| Formula | Symmetry | Functional | Average Hf-site bond length (5 nearest neighbors) [Å] |
|---|---|---|---|
| ordered Zr0.5Hf0.5O2 | P2_1/m, monoclinic | PBEsol | 2.083 |